At the RPBE level, monoclinic Co3P4(101) in C2/m shows a DFT (RPBE) adsorption energy for C* of 2.38 eV, a RPBE-calculated adsorption energy E_ads for CH3 of 0.13 eV and a relative adsorption energy E_ad(C) − E_ad(CH3) at the RPBE level of 2.25 eV.
According to PBE, hexagonal Ru3LaB2(10-10) in P6/mmm has an E_surf of 2.01 J m⁻².